First-principles data

1. WRh5 [P-62m], (10-10) surface, 8.1 Å film: GGA-PBEsol density of states within about 0.2 eV of the Fermi energy 1.487 states/eV per atom
2. BaTaRuAs2 [No. 119], gallium at the arsenic position, 1 of 10 replaced: GGA-PBEsol density of states within about 0.4 eV of the Fermi energy 0.504 states/eV per atom
3. Mg3ZnIn2 [No. 123], neutral missing indium atom, 24 atoms per supercell, pure elements as reference: r²SCAN E_form 0.9 eV
4. MgTiTa [No. 129], (110) surface plane, 4.6 Å thick film: HSEsol work function 4.0 eV